Calculated properties

PBEsol gives orthorhombic ScNiAl2 [Cmcm] a near-Fermi-level density of states (DOS, window half-width ≈ 0.2 eV) of 0.428 states/eV per atom.